DFT results

When ScGe in Cmcm is calculated with BEEF-vdW, the electronic density of states near the Fermi level (within about 0.4 eV) is 0.528 states/eV per atom.

When a Va_Mg (q = 0) center in Ca2Mg3Ga in R-3m (24-site supercell) is calculated with DFT-LDA, the electronic density of states near the Fermi level (within about 0.4 eV) is 0.631 states/eV per atom.

We ran r2SCAN meta-GGA on Ca2Co2BC in Imma and found that its electronic density of states near the Fermi level (within about 0.4 eV) is 0.473 states/eV per atom and its ΔE_mix vs. P4/nmm CaCoC and P4/nmm CaCoB is 6.868 meV atom⁻¹.

When GdRuO4 in P21/c is calculated with MS-B86bl (remark: not the ground state), the electronic density of states near the Fermi level (within about 0.4 eV) is 0.505 states/eV per atom, the spin polarisation near the Fermi level is 8.22 % and the largest local spin magnetic moment μ_spin is 6.810 μ_B.

We ran WC on Ti2V2N in P4/mmm and found that its electronic density of states near the Fermi level (within about 0.4 eV) is 0.923 states/eV per atom.

When NbSnS2Se2 in P-1 is calculated with HSE06+D3(BJ), the electronic density of states near the Fermi level (within about 0.4 eV) is 0.289 states/eV per atom.

When a Nb_Zr center (site 2 of 2) in Zr2WMoS8 in Pm (1 in every 8 substituted) is calculated with GFN1-xTB (tight binding), the electronic density of states near the Fermi level (within about 0.4 eV) is 0.550 states/eV per atom.

We ran HSE06 hybrid DFT on Nb2TiVS6O2 in C2/m and found that its electronic density of states near the Fermi level (within about 0.4 eV) is 0.113 states/eV per atom, its spin polarisation near the Fermi level is 13.05 % and its largest local spin magnetic moment μ_spin is 1.804 μ_B.

We ran r2SCAN meta-GGA on a vanadium substitutional on Nb (next to 2 Au and 12 Nb) in Nb3Au2 in I4/mmm (1 in every 15 substituted) and found that its electronic density of states near the Fermi level (within about 0.4 eV) is 0.637 states/eV per atom.

When Ca6Zn5Ga in C2/m is calculated with r2SCAN+SOC, the electronic density of states near the Fermi level (within about 0.4 eV) is 0.563 states/eV per atom.

When a Te_As center in CdSnGePAs in P1 (1 in every 7 substituted) is calculated with BLYP, the electronic density of states near the Fermi level (within about 0.4 eV) is 0.144 states/eV per atom.

When La6As2SbBi3 in P-1 is calculated with DFT (PBEsol), the electronic density of states near the Fermi level (within about 0.4 eV) is 0.236 states/eV per atom.

We ran r2SCAN meta-GGA on a Va_Sr (q = 0) center in SrCaZn2Si2 in P-3m1 (24-site supercell) and found that its electronic density of states near the Fermi level (within about 0.4 eV) is 0.388 states/eV per atom.

We ran HSE06+D3(BJ) on SnTiS2Se2 in P-1 and found that its electronic density of states near the Fermi level (within about 0.4 eV) is 0.101 states/eV per atom.

When a Hf_Ca center in CaAgCu4 in F-43m (1 in every 4 substituted) is calculated with r2SCAN meta-GGA, the electronic density of states near the Fermi level (within about 0.4 eV) is 0.448 states/eV per atom.

We ran HSE06 hybrid DFT on a neutral Ir vacancy in LaIr2GeSi in I4mm (25-atom cell) and found that its electronic density of states near the Fermi level (within about 0.4 eV) is 0.299 states/eV per atom.

When Mo substituting for W in WPt3 in P63/mmc (1 in 6) is calculated with HSE06 hybrid DFT, the electronic density of states near the Fermi level (within about 0.4 eV) is 0.452 states/eV per atom.

When a B_Ge center (site 3 of 10) in Sn2Ge5 in Cm (1 in every 30 substituted) is calculated with DFT (PBEsol), the electronic density of states near the Fermi level (within about 0.4 eV) is 0.111 states/eV per atom.

We ran HISS on Hf substituting for Zr (8-fold site) in Zr5Ge3N in P63/mcm (3.33% Hf) and found that its electronic density of states near the Fermi level (within about 0.4 eV) is 0.316 states/eV per atom.

We ran vdW-DF-cx on Ni6In2C in P4/mmm and found that its electronic density of states near the Fermi level (within about 0.4 eV) is 0.645 states/eV per atom.

We ran rev-vdW-DF2 on BaPdRhGe2 in I-4m2 and found that its electronic density of states near the Fermi level (within about 0.4 eV) is 0.604 states/eV per atom.

When a neutral Cr vacancy in Ta5Cr in Cmmm (24-atom cell) is calculated with r2SCAN meta-GGA, the electronic density of states near the Fermi level (within about 0.4 eV) is 1.099 states/eV per atom.

We ran DFT (PBEsol) on an Au_Al center (site 1 of 3) in orthorhombic MnAl6 (1 in every 24 substituted) and found that its electronic density of states near the Fermi level (within about 0.4 eV) is 0.427 states/eV per atom.

We ran vdW-DF3-opt1 on YCu3Al2 in Cmcm and found that its electronic density of states near the Fermi level (within about 0.4 eV) is 0.427 states/eV per atom.

We ran r2SCAN meta-GGA on Mg5Rh4In in P4/mmm and found that its electronic density of states near the Fermi level (within about 0.4 eV) is 0.462 states/eV per atom.

When a H_i (q = 0) center in Y2Pd2Al in P4/mbm (30-site supercell) is calculated with TASK, the electronic density of states near the Fermi level (within about 0.4 eV) is 0.506 states/eV per atom.

When Ni substituting for Zn in ZnC in P63/mmc (25% Ni) is calculated with DFT-LDA, the electronic density of states near the Fermi level (within about 0.4 eV) is 0.314 states/eV per atom.

When MoAl5 in R-3c is calculated with HISS, the electronic density of states near the Fermi level (within about 0.4 eV) is 0.198 states/eV per atom.

We ran HISS on AuSnSb in R3 and found that its electronic density of states near the Fermi level (within about 0.4 eV) is 0.357 states/eV per atom.

We ran r2SCAN+SOC on La2Zn4Ga3Sn in P-4m2 and found that its electronic density of states near the Fermi level (within about 0.4 eV) is 0.264 states/eV per atom.

We ran DFT-LDA on a Nb_Ta center in TaS2 in R-3m (1 in every 8 substituted) and found that its electronic density of states near the Fermi level (within about 0.4 eV) is 0.471 states/eV per atom.

We ran GAM on Lu substituting for Y (next to 2 Ir and 4 Te) in Y4IrTe3 in Cmmm (1 in 16) and found that its electronic density of states near the Fermi level (within about 0.4 eV) is 0.590 states/eV per atom.